First-principles data

Pt2Te [#194] by DFT-HSE06 → calculated band gap 0.00 eV
La2Pt3MnSi4 [#115] by PBEsol+DMFT → calculated band gap 0.00 eV
Co, (0001) film, about 10 Å thick by HISS → calculated band gap 0.00 eV
BiTe2 [C2/m], sheet, 2 layers by r2SCAN+rVV10 → calculated band gap 0.79 eV
Ga2AsSb [Pmn21], (100) surface, 4.2 Å film by DFT-PBEsol → calculated band gap 1.18 eV [measured: bulk GaAs0.5Sb0.5 (alloy, F-43m): band gap = 0.81 eV]
SrCaCu2P2 [#164], (11-20) face, d_slab = 8.0 Å by r2SCAN+rVV10 → calculated band gap 0.90 eV
HfTi7N4 [#44], (010) face, d_slab = 10.4 Å by DFT-HSE06 → calculated band gap 0.00 eV
YPt2Sn [#194], (10-10) face, d_slab = 3.9 Å by HISS → calculated band gap 0.00 eV
Al3PAs2 [#186], (10-10) face, d_slab = 6.9 Å by DFT-HSE06 → calculated band gap 2.26 eV
BeZn4S5 [R3m], (11-20) surface, 7.4 Å film by DFT-PBEsol → calculated band gap 2.75 eV
MgCd2STe2 [Imm2] by DFT-HSE06 → calculated band gap 1.84 eV
Ga3Bi [#194] by DFT (LDA) → calculated band gap 0.00 eV